Computed values

With r2SCAN+rVV10, we obtain for (In, Nb) co-doped BaZrO$_3$ perovskite (1 In and 1 Nb on Zr sites per 8 f.u.) (lowest-energy configuration found, relaxed to zero stress, space group P-1) (remark: not checked against measurements; its symmetry isn't settled) a mean indium–ligand distance of 2.151 Å, a minimum bond length around In of 2.121 Å, a CN_eff(In) of 5.9, a maximum In displacement from the ideal position of 0.00 Å and a maximum O displacement from the ideal position of 0.14 Å.